DFT results

gaseous Al(iBu)2 (name: diisobutylaluminium) was studied in ωB97X-D3(BJ), where its Hirshfeld charge on Al equals 0.33 e, its least positive Hirshfeld charge on one isobutyl ligand equals -0.18 e, its most positive Hirshfeld charge on one isobutyl ligand equals -0.16 e, its Hirshfeld atomic spin population of aluminum equals 0.76, its lowest Hirshfeld spin population on one isobutyl ligand equals 0.11 and its highest Hirshfeld spin population on one isobutyl ligand equals 0.13. Within RPBE//rev-vdW-DF2, CH3/ScSi(010) (Sc/Si-terminated, axis convention c < a < b) (remark: the same calculation in rev-vdW-DF2 missed its lab check; the program warned about an electronic state) is found to have a binding energy to the surface (negative if bound) of -1.90 eV and an E_f (vs. CH4(g), H2(g)) of 0.48 eV. The removal of one surface atom as H2O(g) on HCl/SnO2(110) (rutile, 2.3 molecules nm⁻² adsorbed on the clean surface) (1.29 nm² slab cell) was studied in rev-vdW-DF2//r2SCAN+rVV10 (remark: not checked against measurements; an upper bound; sensitive to the slab's thickness), where its energy of removal at the most favourable site found, using surface ligands where any are needed equals 3.37 eV. Sc+Nb co-substituted ZrO2 with the tetragonal P42/nmc structure (cation-site fractions: 12.5% Sc, 12.5% Nb) (fully relaxed Zr24Sc4Nb4O64 supercell, one special quasi-random structure) was studied in HSE06 on r2SCAN+rVV10 geometries (remark: not checked against measurements), where its offset of the highest occupied level from that of the polar Pca2_1 phase, aligned at the anions equals -0.19 eV and its conduction band minimum relative to that of the polar Pca21 phase (aligned at the anions) equals 0.12 eV. HNMe2 adsorbed on bare anatase TiO2(101) (coverage 0.86 per nm², intact) was studied in rev-vdW-DF2//r2SCAN+rVV10, where its ΔE_ads (negative means binding) equals -1.35 eV. Within detailed balance with unit sticking on r2SCAN+rVV10//rev-vdW-DF2, the CH3NCH2 adsorbate on the Ni/Si-terminated NiSi(111) facet (remark: the same calculation in rev-vdW-DF2 missed its lab check on binding energies) is found to have a log10(k_d/s⁻¹) for desorption at 200 °C of -10.1, a log10(k_d/s⁻¹) for desorption at 300 °C of -5.2 and a log10(k_d/s⁻¹) for desorption at 400 °C of -1.7. Within r2SCAN on HSE06 geometries, an arsenic dopant on a silicon site complexed with an oxygen self-interstitial in alpha-quartz silica (charge 0, spin 1/2, about C1 symmetry, nucleus: O with 1 Si at 1.61 Å and 1 As at 1.75 Å, 2.4 Å from the atom with the most spin) is found to have an oxygen-17 quadrupole coupling constant (QCC) of -7.26 MHz and a Voronoi spin population of the atom of 0.040 electrons. A C atom (bonded to 3 H and C; one of 4 alike) of intact adsorbed SiH3(NiPr2) on bare Si(100), with buckled dimers (p(2×2)) (coverage 0.85 per nm²) was studied in HSE06 ΔSCF on r2SCAN+rVV10 geometries (remark: not checked against measurements; at best metastable, as a reacted form is lower), where its C 1s core-electron binding energy shift (ΔCEBE) relative to C bound to 3 H and C in an isolated SiH3(NiPr2) molecule equals -0.32 eV. Within LAK on r2SCAN geometries, an O atom (neighbours Zn at 1.97 Å (which has 4 O), Zn at 1.98 Å (4 O), In at 2.15 Å (5 O), In at 2.22 Å (6 O); 2.53 Å from the defect) at an O vacancy (charge +1; the missing O was bonded to 2 In and 1 Zn; nearest metals In at 2.0 Å, In at 2.0 Å, Zn at 2.2 Å, Zn at 3.1 Å and Ga at 3.1 Å) in reduced-density amorphous InGaZnO4 (ρ = 5.24 g cm⁻³) (remark: a learned potential made the glass; this form is never the stable one in HSE06) is found to have a s-channel spin population in the atom's projector augmented-wave sphere of 0.007 electrons and a p-orbital spin population in the atom's PAW sphere of 0.060 electrons. A Si atom (bonded to 3 H, and to 2 Ni of the surface; one of 2 alike) of intact adsorbed Si2H6 on clean (110)-oriented NiAl surface (adsorbate coverage of 1.08 per nm²) was studied in PBEsol ΔSCF on r2SCAN+rVV10 geometries (remark: not checked against measurements; partly dissociated, with a bond stretched by over 18%), where its Si 2p3/2 binding energy shift with respect to Si bound to 3 H and another Si in gaseous Si2H6 (adsorbate-free surface's work function added) equals -1.88 eV. the reaction TiCpCl2* + AlH(CH3)2Cl* → Ti(CH3)CpCl2* + AlH(CH3)Cl* on Al-terminated γ-TiAl(110) was studied in harmonic transition-state theory on optB88-vdW//rev-vdW-DF2 (remark: the same calculation in rev-vdW-DF2 missed its lab check on barriers; a bond is so stretched that an adsorbate may be little more than its pieces; the barrier may be far too high, as the path may not begin at the reactant's lowest pose; only an estimate, as no saddle converged; further bonds break past the saddle), where its log10 of the forward reaction rate per site in s⁻¹ at unit coverages and 200 °C equals -1.4, its log10 of the forward reaction rate per site in s⁻¹ at unit coverages and 300 °C equals 1.0 and its log10 of the forward reaction rate per site in s⁻¹ at unit coverages and 400 °C equals 2.6. Within ωB97M-V//ωB97X-D3(BJ), the reaction FCN⁺(g) → CF⁺(g) + N(g) (parent molecule: cyanogen fluoride) (remark: not checked against measurements) is found to have a ΔE_diss(0 K) of 3.27 eV. Within r2SCAN+rVV10, the reaction MoO2Br2 → MoO2Br2* (in which the surface's Si-N bond parts) on NH2/NH-terminated amorphous Si3N4 (4.3 NH2/nm², 4.3 NH/nm²) (in-plane cell area 1.16 nm²) (remark: not checked against measurements; its edge-sharing tetrahedra may be unusually reactive; one patch of a glass that a learned potential made; the slab has a lower form) is found to have a ΔE_rxn (separated reactants → adsorbed products, surface annealed) of -1.52 eV. A Ga atom (bonded to 4 O; 3.31 Å from the defect) at an O vacancy (charge 0; the missing O was bonded to 4 Zn; nearest metals Zn at 1.4 Å, Zn at 1.9 Å, Zn at 1.9 Å, Ga at 3.3 Å and Zn at 3.5 Å) in amorphous Ga-Zn-O with Ga:Zn = 1:5 was studied in r²SCAN (remark: such values missed their lab check; a learned potential made the glass; the sign means little, as η is near 1), where its C_Q (e²qQ/h) of ⁷¹Ga equals -16.9 MHz and its electric field gradient asymmetry parameter equals 0.99. Within r²SCAN, a MIM capacitor stack with an amorphous SiO2 dielectric and Pt(111) electrodes (remark: one small model of the interface) is found to have a number of electrons gained by the electrode per unit interface area from Bader analysis of 0.09 per nm². The reaction OH(surface) + HBr(g) → Br(surface) + H2O(g) on rearranged form of hydroxylated hexagonal La2O3(0001), with OH, after replacing 2.5 OH per nm² by Br (1.20 nm² cell) was studied in r2SCAN+rVV10 (remark: not checked against measurements; a rebuilt layer, which a real surface needn't reach), where its average ΔE of reaction over the coverage range from zero to the present coverage equals -1.26 eV and its mean energy of reaction for raising the coverage from 0.8 per nm² to this value equals -1.05 eV. Within ωB97M-V/C-PCM//B3LYP-D4, the aq. reaction producing HCl + SiH(OH)(SiH3)2 from H2O + SiHCl(SiH3)2 (pure water as a continuum only, non-dissociated solutes at 1 mol/L) (remark: checked against only a few measurements) is found to have a Gibbs free energy of reaction at 25 °C of 10.4 kJ/mol. Within r2SCAN+rVV10, W(CO)6 adsorbed on the clean β-Ga2O3(010) surface (molecular adsorption, coverage 0.73 nm⁻²) (remark: the surface is metastable, as it has a lower form) is found to have a d_min(W_ads-Ga_surf) of 2.75 Å, a d_min(O_ads-Ga_surf) of 1.98 Å, a d_min(C_ads-O_surf) of 1.34 Å, a largest change in d(W–C) from the free to the adsorbed molecule of 0.201 Å and a largest change in d(C–O) from the free to the adsorbed molecule of 0.110 Å. Sn-substitutional Bi in freestanding ML 1T-SnSe2 was studied in HSE, where its highest accessible stable charge state q equals 1 e and its lowest thermodynamically stable charge state equals -1 e. Within r²SCAN, the Al-Cl pair (Al on Cu's site and Cl on Cu's site) in Cu (space group Fm-3m) (108-site supercell, 5.10 Å apart, on lattice sites 5.05 Å apart, sharing 1 host neighbour) is found to have an excess relaxation volume of the pair over the two separated defects combined of -0.1 Å^3, a largest displacement among the host lattice atoms of 0.09 Å, a q_Bader(Al) of 1.78 e, a minimum Al-Cu distance of 2.49 Å, an off-centre shift of aluminum relative to its lattice site of 0.04 Å and a q_Bader(Cl) of -0.61 e. interstitial H at the coincidence interface of NiAl(110) with two sheets of graphene (one solute atom per 1.04 nm², matched at 9:20 surface cells, rotated by 30°, graphene strained by 0.8% and -1.2%) was studied in r2SCAN+rVV10 (remark: the same calculation in r2SCAN missed its lab check; an idealized interface, with no sites tried inside the graphene), where its Rice-Wang change in cleavage work per impurity atom (negative when embrittling), impurity left on the NiAl side of the cleaved interface equals 0.00 eV and its ΔW_sep/A, solute on the NiAl fracture surface equals 0.00 J m-2. Within r2SCAN with semicore states, a Zn atom (bonded to 4 O at 1.91 to 2.05 Å) in a-InGaZnO (In:Ga:Zn = 3:1:2) (pristine structure from quench run 4) (remark: such values missed their lab check; a learned potential made the glass) is found to have a zinc-67 quadrupolar coupling C_Q of -18.5 MHz. Within transition-state theory on r2SCAN+rVV10, the reaction aniline → NHPh* + H* (dissociative adsorption) on uncovered Co(0001) surface (in-plane supercell area 0.84 nm²) (remark: this method missed its lab check on barriers) is found to have a log10 k_ads→TS (k in s⁻¹) at 100 °C of 3.5, a log10 k_ads→TS (k in s⁻¹) at 200 °C of 5.5, a log10 k_ads→TS (k in s⁻¹) at 300 °C of 6.9 and a log10 k_ads→TS (k in s⁻¹) at 400 °C of 7.8. Within RPBE//rev-vdW-DF2, the reaction Rh(acac)(cod)* + O* → Rh(cod)* + CH3C(O)2CHC(CH3)O* on Rh(211) (acac: acetylacetonate, cod: 1,5-cyclooctadiene) (remark: this method puts whole depositions too far uphill) is found to have a ΔE_rxn (species adsorbed separately) of 0.05 eV. Within transition-state theory on HSE06-D3(BJ)//r2SCAN+rVV10, the reaction [C4H12NSi]* + Mo(C6H6)2 → [C4H12NSi]Mo(C6H6)* + C6H6 at a full inhibitor layer of bis(dimethylamino)dimethylsilane (bound by SiMe2(NMe2)2 + H* → SiC4H12N* + C2H7N; 1.8 per nm²) on amorphous Al2O3 with 7.2 OH per 100 Å² of surface (in-plane cell area 1.11 nm², pressure of the gas 10 Pa) (remark: not checked against measurements; a structure isn't fully relaxed; from a constrained structure, not a true saddle; one patch of a glass that a learned potential made; the slab has a lower form; the true top may be higher; with estimated vibrations) is found to have a lg of the reactive collision probability at the surface at 250 °C of -22.5. Within RPBE on r2SCAN geometries, silver diffusion by exchange with a vacancy in tantalum nitride (space group P-6m2, #187) (Ta sublattice, paired with V_Ta, rich limits at the elemental references or the onset of spontaneous vacancy formation, other compounds not considered) (remark: the same calculation in r2SCAN missed its lab check; diffusion in real samples may be far faster) is found to have an activation energy for diffusion including vacancy formation in the tantalum-rich limit of 5.42 eV and an activation energy for diffusion including vacancy formation in the nitrogen-rich limit of 3.53 eV. An inhibitor layer of 3-hexyne (bound by hexyne + H* → C6H11*) on amorphous Ta2O5 with 4.7 OH per nm² (1.27 nm² cell) was studied in ωB97M-V//r2SCAN+rVV10 (remark: r2SCAN+rVV10 missed its lab check on layers' densities and losses; one patch of a glass that a learned potential made; the slab has a lower form; this layer may not form), where its reaction energy per newly adsorbed molecule as the surface density rises from 0 to 0.8 molecules/nm² equals -1.94 eV, its reaction energy per newly adsorbed molecule as the surface density rises from 0.8 to 1.6 molecules/nm² equals -1.79 eV, its reaction energy per newly adsorbed molecule as the surface density rises from 1.6 to 2.4 molecules/nm² equals -1.73 eV, its reaction energy per newly adsorbed molecule as the surface density rises from 2.4 to 3.1 molecules/nm² equals -1.74 eV and its reaction energy per newly adsorbed molecule as the surface density rises from 3.1 to 3.9 molecules/nm² equals -1.35 eV. B on Si's site in zinc-blende GeSi (space group F-43m) (ordered model, charge -1, no free-carrier scattering, 1e20 defects/cm³) was studied in PBEsol (partly with r2SCAN force constants) + T-matrix and Boltzmann transport (remark: the same calculation in r2SCAN missed its lab check on dopants that give free carriers; the real, disordered material conducts heat much less well), where its lattice thermal conductivity at 300 K with defect scattering from the mass difference only equals 103 W/m·K and its lattice thermal conductivity at 300 K with defect scattering from force-constant changes only equals 89.6 W/m·K. Within r2SCAN+rVV10, a C adatom on Ta(110) (remark: this method missed its lab check on barriers; the saddle lies beneath the surface) is found to have a lowest-barrier direction's hop activation energy of 1.695 eV. Within r²SCAN, hydrogen interstitial (H_i) in a-In-Ga-Zn-O with In:Ga:Zn = 5:1:3 (charge: +1, geometry: hydroxyl, O–Ga: 1.90 Å, O–Zn: 1.99 Å, H to next O: 2.49 Å) (remark: a learned potential made the glass; this method's wavenumbers just missed their lab check) is found to have a harmonic O-H stretching frequency of 3721 1/cm, a d_O-H of 0.966 Å and a Q_B(H) of 0.59 e. Within RPBE//r2SCAN+rVV10, the reaction Ru(acac)2* → Ru(acac)2(g) at the added Ru atom (originally bonded to 3 Ru) on Ru(0001) (one adatom) (1.57 nm² slab cell) (remark: not checked against measurements) is found to have an energy change on desorption of the etch product of 0.25 eV. Within r²SCAN, an O atom (bonded to 1 In, 2 Ga and 1 Zn; to 1 In, 1 Ga and 1 Zn without the defect; 3.21 Å from the defect) at an O vacancy holding one H (charge -1; as H on metal; the missing O was bonded to 1 In and 3 Zn; nearest metals Ga at 1.5 Å, In at 1.8 Å, Zn at 2.5 Å, Zn at 2.6 Å and Zn at 3.3 Å) in a-InGaZnO (In:Ga:Zn = 1:1:4) (remark: such values missed their lab check; a learned potential made the glass; metals trap two of the electrons, and in HSE06 such forms are almost never as stable as charge +1) is found to have a nuclear quadrupole coupling constant C_Q of ¹⁷O of 3.17 MHz and an electric field gradient asymmetry parameter of 0.46.